* Cs₂LiSbCl₆ (Fm3̄m, #225): r2SCAN+rVV10 shear elastic modulus 14 GPa, tensile modulus 36 GPa
* AgAsS2 (R-3): DD-RSH-CAM with spin-orbit coupling calculated electronic band gap 2.35 eV; vs experiment: AgAsS2 (phase not stated): band gap 2.08 eV (295 K, indirect, polarization perpendicular to crystal axis, indirect absorption edge)